According to PBEsol+D3(BJ), a substitutional gold impurity at the magnesium site (Au_Mg) in MgHg3S4 [P-43m] (1 in 4) (remark: doubtful: it includes the strain energy of another functional's geometry) has a substitution energy of 3.8 eV.